Calculated properties

Ru(0001) (clean surface), reaction HfCl4 → HfCl3* + Cl* at a full inhibitor layer of CF3COOH (bound by CF3COOH → C2O2F3* + ½ H2; 6.3 per nm²), 1.57 nm² slab cell, gas phase at 10 Pa by transition-state theory on r2SCAN+rVV10 (remark: not checked against measurements; the inhibitors move aside, over an unknown barrier; with estimated vibrations) => log10 of net reaction events per site per second at 150 °C, disregarding competing reactions -22.9, log10 of net reaction events per site per second at 250 °C, disregarding competing reactions -18.7, log10 of net reaction events per site per second at 350 °C, disregarding competing reactions -15.8
gaseous Mo(CO)⁺, sextet, cation of: carbonylmolybdenum by ωB97X-D3(BJ) => Hirshfeld partial charge on molybdenum 0.80 e, q_Hirshfeld(CO) 0.20 e, Hirshfeld spin population ρ_spin(Mo) 4.75, Hirshfeld spin density on the CO ligand 0.25
InGaZnO4 (amorphous, quench rate = 270 K/ps), O atom (bonded to 1 In and 3 Zn; 2.65 Å from the defect) at interstitial H (charge +1; as a hydroxyl; nearest metals Zn at 2.4 Å, Zn at 2.5 Å, Ga at 2.6 Å, In at 2.8 Å and Zn at 2.8 Å) by LAK on r2SCAN geometries (remark: such values missed their lab check; a learned potential made the glass; includes a lasting rearrangement of the glass) => C_Q (e²qQ/h) of ¹⁷O -3.42 MHz
ordered Hf0.5Zr0.5O2 (space group Pc), (H_i + H_i) complex, polar orthorhombic phase, Hf and Zr in alternate (001) planes, charge -1, spin 1/2, about C1 symmetry, nucleus: Zr with 7 O at 2.06 to 2.33 Å and 1 H at 2.22 Å, 3.71 Å from the atom with the most spin by r2SCAN on HSE06 geometries (remark: hardly checked against measurements for such a metal; this charge is never the stable one; much of the isotropic part may be the PAW potential's error; the isotropic part is numerically unsure by about 3 MHz; the orbital term is left out, and may be large; the isotropic part lacks core polarization; in a test radical the isotropic part was over 25% off the all-electron value) => a_iso(⁹¹Zr) 11.5 MHz
N_2O≡Si dangling bond near the Si(001)/Si4O5N2 interface, 4.1 Å into the amorphous Si4O5N2 from interface 1, total charge 0, reaction: Si-Cl + H2O → Si-OH + HCl by r²SCAN (remark: one path at one site in one model; an end point may not be fully relaxed; the path dips below its start; only H's modes are counted, with one too many at the saddle; not checked against measurements) => ZPE correction to Ea,fwd with ordinary hydrogen (protium) -0.040 eV, ZPE correction to the forward barrier (D) -0.028 eV, ZPE correction to the reverse activation energy (H) 0.056 eV, zero-point contribution to the barrier of the back reaction with deuterium 0.039 eV, zero-point energy contribution to ΔE of reaction, with hydrogen -0.095 eV, ZPE(final state) − ZPE(initial state), D isotope -0.067 eV
adsorbate-free Cu(111) surface, ordered monolayer of the thiol C6H6S (R-SH → RS* + ½ H2, R = phenyl), molecular coverage 3.64 nm⁻², 1 per periodic cell by rev-vdW-DF2 (remark: this kind of calculation missed its lab check; without the metal adatoms that real thiolates bind; such changes were mostly too negative) => work-function modification Δϕ due to the coating -1.01 eV
Si2 Ti1 (space group Fddd), C54 cell with b < a < c, fully relaxed shear deformation in the (011)[0-11] slip system by GGA-PBEsol (remark: the same calculation in r2SCAN missed its lab check) => theoretical shear strength at the first true-stress peak 20.5 GPa
clean Si(100)-p(2×2) with buckled dimers, one impact of a neutral 35 eV Ar atom, incident along the normal, on a line that passes 1.79 Å from Si at the top and 0.84 Å from Si 1.4 Å below the top, slab at 0 K, at the moment of the greatest force on the projectile by r2SCAN molecular dynamics (remark: one trajectory, not a mean) => total force on the impinging particle 26.7 eV/Å, nearest-neighbour projectile–Si separation dNN 1.62 angstrom, signed depth of the projectile from the uppermost host atom (positive downward) 0.41 angstrom, kinetic energy carried by the projectile 18.88 eV
amorphous In2O3, O atom (bonded to 4 In; 3.43 Å from the defect) at an O vacancy (charge +2; the missing O was bonded to 4 In; nearest metals In at 2.0 Å, In at 2.4 Å, In at 2.5 Å, In at 2.7 Å and In at 3.2 Å) by r²SCAN (remark: not checked against measurements; a learned potential made the glass; includes a lasting rearrangement of the glass; without the cell's charged background, about 0.2 eV higher per unit of positive charge; with the core hole its sign may differ) => initial-state O 1s core-level binding energy shift relative to the O average in the defect-free film 0.50 eV, initial-state O 1s core-level shift (CLS) from the same atom's binding energy in the pristine structure 0.04 eV
the reaction Ti(N(CH3)2)3(NH3)(Cp)* → Ti(N(CH3)2)3(Cp)* + NH3* on N/Ti-terminated TiN(100) by r2SCAN+rVV10//rev-vdW-DF2 (remark: this method puts whole depositions too far uphill) => ΔE of reaction with adsorbates at infinite separation 0.31 eV
amorphous SiO2 with 4.1 OH per nm², RuO4 adsorbed on a full inhibitor layer of trimethoxy(phenyl)silane (bound by SiPh(OMe)3 + H* → SiC8H11O2* + CH4O; 2.1 per nm²), less one molecule per cell,, 1.45 nm² cell by transition-state theory on rev-vdW-DF2//r2SCAN+rVV10 (remark: not checked against measurements; one patch of a glass that a learned potential made; the reference layer relaxed to a lower form; the slab has a lower form; with estimated vibrations) => Arrhenius parameter Ea of molecular desorption at 250 °C 0.36 eV, decadic logarithm of the molecular desorption rate constant in s⁻¹ at 150 °C 11.1, decadic logarithm of the molecular desorption rate constant in s⁻¹ at 250 °C 11.9, decadic logarithm of the molecular desorption rate constant in s⁻¹ at 350 °C 12.5
Ta(110) with one Ta atom 4.6 Å below the surface replaced by N, nitrogen relaxes away from the ideal site by r2SCAN+rVV10 on rescaled rev-vdW-DF2 geometries (remark: the same calculation in rev-vdW-DF2 missed its lab check on pure metals) => N-on-Ta defect formation energy E_f (chemical potentials: gas-phase NH3 − 3/2 H2 for N, elemental solid for Ta) 0.72 eV
a-InGaZnO (In:Ga:Zn = 1:1:2), O atom (neighbours Zn at 1.94 Å (which has 4 O), In at 2.13 Å (5 O), In at 2.27 Å (4 O), In at 2.38 Å (5 O); 3.78 Å from the defect) at an O vacancy (charge 0; the missing O was bonded to 2 In and 1 Ga; nearest metals In at 2.0 Å, In at 2.4 Å, Ga at 2.6 Å, Zn at 3.1 Å and In at 3.8 Å), broadening of 1 eV, energy axis shifted so the ZnO peak matches experiment by r2SCAN with half a core hole (remark: such values missed their lab check; a learned potential made the glass) => leading-edge position of the O K-edge XAS at σ_abs = 0.25 Mb 530.89 eV, O K-edge absorption centroid position in the 528–548 eV window 538.15 eV, O K-edge XAS peak position (1st of 4 peaks) 532.5 eV, O K-edge XAS peak position (peak 2 of 4) 534.5 eV, energy of the 3rd of 4 peaks in the O K-edge XAS spectrum 537.4 eV, O K-edge XAS peak position (4th of 4 peaks) 546.1 eV
Si-N scission intermediate (SiCN model cluster: Si(OH)3-N(CH3)2, etchant: HF, solvent: water), 3 further explicit waters, etchant at 1 mol/L, associative path; at this point: adduct by ωB97M-V/SMD//B3LYP-D4 => bond order (Wiberg) of the Si–N linkage to the departing fragment 0.42, IAO partial charge of the central Si 1.90 e, intrinsic atomic orbital (IAO) charge of the departing nitrogen -0.48 e, Wiberg bond order (WBO) of the new silicon–fluorine bond 0.51
F2 adsorbed on bare β-Ga2O3(010), coverage 0.73 per nm², reacted: split into 2 × F (on Ga), 1 F-F bond opened by r2SCAN+rVV10 (remark: the program warned about an electronic state; the gap nearly closes, so it's sensitive to the cell and method; the surface is metastable, as it has a lower form) => adsorbate Bader charge (all original atoms) -1.49 e, adsorption-induced vacuum level shift 0.60 eV, absolute value of the Hirshfeld magnetic moment on the adsorbate 0.00 Bohr magnetons
normal Al-O bond near the interface of a-Al2O3 on a-InGaZnO4, 0.8 Å into the amorphous Al2O3 from interface 2, total charge 0, reaction: Al-O + H2 → Al-H + H-O by RPBE (remark: one path at one site in one model; a doubtful saddle; no saddle lies above both ends; not checked against measurements) => Ea,fwd 0.48 eV, activation energy of the reverse reaction 0.00 eV
polar orthorhombic (Pca21) HfO2 with Er on 12.5% of the cation sites and compensating vacancies on 3.12% of the O sites, stress-free, one Hf28Er4O62 SQS, homogeneous ferroelectric reversal along the tetragonal-mediated path by GGA-PBEsol (remark: not checked against measurements) => activation barrier for ferroelectric switching 36.9 meV per formula unit, total energy change on polarization reversal with the dopant configuration frozen 32.1 meV per formula unit, Ps along c (ΔP/2) 38.5 μC/cm²
Ge in place of one Ni atom in the top plane of the Ni-terminated δ-Ni2Si(100) surface, axes b < a < c by rev-vdW-DF2 => height h of Ge above the top atoms of the bare surface 0.43 angstrom, shift of Ge from its lattice site 0.44 angstrom, nearest-neighbor Ge–Si distance 2.59 angstrom, nearest-neighbor Ge–Ni distance 2.66 angstrom, Bader charge on Ge 0.15 e, max. host atom displacement 0.34 angstrom
complex formation step C2H7NO + [Cr(H2O)6]³⁺ ⇌ [Cr(C2H7NO)(H2O)5]³⁺ + H2O in aqueous medium, ligand, in any protonation state: ethanolamine by ωB97M-V/SMD//B3LYP-D4 with 12 explicit outer waters (remark: this method missed its lab check; the method's mean absolute error on like measurements is 1.8 log units) => lg K for complex formation at 25 °C 3.2, ΔG°_rxn(25 °C) -18.0 kJ mol⁻¹
zinc-blende SiGe (space group F-43m), C on Si's site next to interstitial H, an ordered alloy, charge 0, spin 1/2, about C3v symmetry, nucleus: Ge with 4 Si at 2.40 to 2.41 Å, 3.92 Å from the atom with the most spin, mean of 6 alike by r2SCAN on HSE06 geometries => local spin population from Voronoi analysis 0.005 electrons
surface reaction MoF6* + SiCl3* ⟶ MoF5* + SiCl3F* on the Si-terminated Mo3Si(110) slab by RPBE//rev-vdW-DF2 (remark: this method puts whole depositions too far uphill) => ΔE of reaction with adsorbates at infinite separation -0.13 eV
As1 In1 (space group P6_3mc), slip by 1/3[2-1-10] on (0001), shuffle-set slip by r²SCAN => magnitude of the slip vector 4.311 angstrom
reaction Al(C2H5)(Cp)* → Al(C2H5)* + (Cp)* on Al/Rh-terminated RhAl(110) by harmonic transition-state theory on optB88-vdW//rev-vdW-DF2 (remark: the same calculation in rev-vdW-DF2 missed its lab check on barriers) => log10 k_fwd (s⁻¹) at 200 °C 11.1, log10 k_fwd (s⁻¹) at 300 °C 11.5, log10 k_fwd (s⁻¹) at 400 °C 11.8, base-10 logarithm of the per-site reverse rate constant in s⁻¹ at 300 °C and unit coverages 10.0
amorphous InZnO_x (In/Zn = 1/1), In atom (bonded to 6 O; to 5 O without the defect; 2.04 Å from the defect) at an O vacancy holding one H (charge +1; as H on metal; the missing O was bonded to 3 In and 1 Zn; nearest metals In at 2.0 Å, In at 2.3 Å, In at 2.5 Å, Zn at 2.6 Å and Zn at 2.6 Å) by HSE06 on r2SCAN geometries (remark: such values missed their lab check, which had only other elements; a learned potential made the glass) => quadrupole coupling constant C_Q of ¹¹⁵In -162 MHz